Computed values

compound  symmetry  theory  B0 [GPa]
Ga2Al3P2N3  R3m  PET-MAD-S 1.6 (machine-learned potential)  124
CoNi3Al2  P2/m  PBEsol  187
Ca2AuCu3  Cm  PBEsol  72
CaRhO6I  P312  PBEsol  108